First-principles data

[MS2] monoclinic AsBi2Ge2Mg2P [C2] (remark: doubtful: it includes the strain energy of another functional's geometry): energy of mixing ΔE_mix (reference states: Mg2Ge2PAs3 and Mg2Ge2PBi3, both in space group C2) = 34.92 meV per atom